Simulation summary

Formula; Symmetry; Theory; Remark; Total magnetic moment per atom [Bohr magnetons per atom]
FeSi-type RuSi; P2₁3; DFT-HSE06; -; 0.00
Ba16Cu15AuO24; Cm; r²SCANh; -; 0.00
wurtzite-stannite MgCu₂SiSe₄; -; r²SCAN+rVV10; -; 0.00
ε-TaN; P6̄2m; DFT-r2SCAN; -; 0.00
NiTi₅Nb₁₈O₃₆ (nickel titanium niobium oxide); P3; r²SCAN+U; the magnetic order is undecided; 0.00
La₂YTe₄ (lanthanum yttrium telluride); I4̄2d; r²SCAN+rVV10; -; 0.00
Sc₃AsTe₂; C2/m; DFT-PBEsol; -; 0.00
barite-type BeBaF₄; -; DFT-r2SCAN; -; 0.00
monoclinic NiP₂; -; r²SCAN+rVV10; -; 0.00
CsLuHgTe₃ (cesium lutetium mercury telluride); Cmcm; r²SCAN+rVV10; -; 0.00
Zn₂AuAlS₄ (zinc gold aluminum sulfide); I4̄2m; DFT-PBEsol; -; 0.00
Y3Te2; C2/m; r²SCAN+rVV10; -; 0.00
Gd-Ni-Zn compound GdNiZn; P6̄2m; DFT-r2SCAN; the magnetic order is undecided; 0.00
Ni₂CrTe₃ (nickel chromium telluride); P3m1; r²SCAN+rVV10; the magnetic order is undecided; 0.00
Pb16CrTi15O48; Fm-3m; DFT-PBEsol; -; 0.03
In8(AsClF5)(AsF6)7; P1; DFT-r2SCAN; -; 0.00
Zr₅Sb₃N; P6₃/mcm; DFT-r2SCAN; -; 0.00
CuHg₂AlS₄ (copper mercury aluminum sulfide); I4̄; r²SCAN+rVV10; -; 0.00
Sb₂O₆S; C2/c; DFT-HSE06; -; 0.00
Cd₁₁Zn₄PtTe₁₆ (cadmium zinc platinum telluride); I4̄2m; HSEsol; -; 0.00
CrYO₄F; C2/m; DFT-r2SCAN; -; 0.00
Ni3Cu4Zn; C2/m; r²SCAN+rVV10; the magnetic order is undecided; 0.06
Cd₂SiS₄; I4̄2m; DFT-HSE06; -; 0.00
Fe₈Cu₁₆Si₇AsSe₃₂; C2; DFT-r2SCAN; -; 0.00